A Pb-for-Ge substitution (Pb$_\text{Ge}$) in perovskite ZnGeO$_{3}$ (Pnma) (1 in 8) was studied in PET-OMAD-S+D3(BJ) (machine-learned potential), where its substitutional energy equals 3.54 eV.
Within r2SCAN, ordered HfNiSi$_{1.25}$Ge$_{0.75}$ (Cm) is found to have a V/N of 14.8 Å³/atom.
The neutral Se self-interstitial (Se$_\text{i}$) in Hf$_{3}$Sn$_{2}$Se$_{5}$Te$_{5}$ (P1) (30-atom cell, from the pure elements) was studied in rev-vdW-DF2 (remark: doubtful: it includes the strain energy of another functional's geometry), where its formation energy equals 0.16 eV.
a Ba$_{2}$Zr$_{3}$O$_{8}$(110) slab (C2/m) (11.5 Å film) was studied in r2SCAN, where its CBM depth below vacuum equals 1.07 eV.
Within LDA, NiAg2Cu2Ir2 (Cm) (remark: doubtful: it includes the strain energy of another functional's geometry) is found to have a formation enthalpy of 0.35 eV atom⁻¹.
S substituting for C (site 1 of 3) in Hf3Zr2C3N2 (Cm) (1 in 9) was studied in r²SCAN+SOC (remark: doubtful: it includes the strain energy of another functional's geometry), where its substitutional energy equals 0.25 eV.
Within PBEsol, a Bi-for-Ca substitution (Bi$_\text{Ca}$) in ordered Sr$_{0.5}$Ca$_{0.5}$NbO$_{3}$ (I$\bar{4}$2m) (1 in 4) is found to have a density of states within about 0.4 eV of the Fermi energy of 0.334 states/eV per atom.
Within rVV10, CdBr$_{2}$ (R$\bar{3}$m) is found to have a V/N of 29.4 Å³/atom.
Sc2O2ClBr (Pmm2) was studied in HSE06+D3, where its V/N equals 19.9 Å³/atom.
Within HSE06, a (100) slab of Rb$_{2}$NiSb$_{2}$ (about 7 Å thick (on the ordered crystal's own axes), with Bi for the outermost Sb) is found to have an ionization energy of 2.90 eV.
Within v2-sregTM, Al substituting for Zn (site 1 of 3) in Sr2Pd3CuZn4 (P-4m2) (25% Al) is found to have a density of states within about 0.4 eV of the Fermi energy of 0.426 states/eV per atom.
Within LDA, an Au$_{3}$Cu(110) slab (Pmmm) (8.1 Å film) is found to have a density of states within about 0.2 eV of the Fermi energy of 0.363 states/eV per atom.
MgAg$_{2}$SiS$_{4}$ (I$\bar{4}$2m) was studied in PBEsol, where its formation enthalpy equals -0.65 eV atom⁻¹.
A P-for-Se substitution (P$_\text{Se}$) in ordered MoSe$_{0.5}$Te$_{1.5}$ (P2/m) (1 in 4) was studied in TPSSh (remark: doubtful: a missing or small moment may come from starting with too little spin, or none), where its calculated energy gap between occupied and unoccupied states equals 0.000 eV, its net μ$_{spin}$ per cell equals 0.000 μ_B and its maximum site-projected spin moment equals 0.000 μ_B.
Within HSE06, a neutral missing Ag atom (v$_\text{Ag}$) in Rb$_{2}$AgCl$_{7}$ (C2/m) (40-atom cell, from the pure elements) (remark: doubtful: it includes the strain energy of another functional's geometry) is found to have a formation energy of 2.28 eV.
ordered In$_{0.5}$Ga$_{0.5}$Se (P$\bar{6}$m2) was studied in r²SCAN+D4, where its calculated maximum bandgap in the neighbourhood of the Fermi energy equals 0.919 eV and its calculated energy gap between occupied and unoccupied states equals 0.919 eV.